Simulation summary

Q: What does r2SCAN give for Mg2K2SbP (Imma) (remark: doubtful: it includes the strain energy of another functional's geometry)?
A: The energy relative to the composition-weighted average of KMgSb and KMgP in their P4/nmm forms is 19.4 meV atom⁻¹.